Crystal; System; Method; Remark; log10 of the reverse rate coefficient in s⁻¹ per surface site at 300 °C, for unit coverages of the reacting species
RuCl2(CO)3 + B → RuCl(CO)3 + BCl reaction with all species adsorbed on Ru(0001); -; harmonic transition-state theory on optB88-vdW//rev-vdW-DF2; "the same calculation in rev-vdW-DF2 missed its lab check on barriers; a ligand is bound by another atom than usual"; 1.6
reaction MoHCp2* → MoH(Cp)* + (Cp)* on Mo(111); -; harmonic transition-state theory on rev-vdW-DF2; this method missed its lab check on barriers; 4.6
N2H4* → NH2NH* + H* on Ir(111) precovered with 2.9 CH2CHCH2/nm²; 1.03 nm² surface supercell; harmonic transition-state theory on r2SCAN+rVV10//rev-vdW-DF2; "the same calculation in rev-vdW-DF2 missed its lab check on clean surfaces' barriers; the layer rearranges into a higher form than its reference, and a lower one may exist"; 3.8
the reaction CF2CCHC(CF2)OH* → CF2CCHC(CF2)O* + H* on Al-terminated θ-CuAl2(001); -; harmonic transition-state theory on r2SCAN+rVV10//rev-vdW-DF2; "the same calculation in rev-vdW-DF2 missed its lab check on barriers; the surface itself rearranges"; -0.2
the reaction Rh(MeCp)(chd)* + O* → Rh(cyclo[CH2CHCHCHCHCH])(MeCp)* + OH* on Rh(100); chd: 1,3-cyclohexadiene; harmonic transition-state theory on r2SCAN+rVV10//rev-vdW-DF2; "the same calculation in rev-vdW-DF2 missed its lab check on barriers; a bond is so stretched that an adsorbate may be little more than its pieces"; -15.5